1. Rb3AgI2 (space group Immm, orthorhombic): LAK calculated E_g (direct) 2.345 eV